In2Si2TeS5, sheet
functional: PET-OMAD-S (machine-learned potential)
remark: doubtful: the cell and its end members may not have kept one structure
mixing enthalpy ΔH<sub>mix</sub> with respect to InSiTe<sub>3</sub> and InSiS<sub>3</sub> in the same 2D structure: 10.77 meV/atom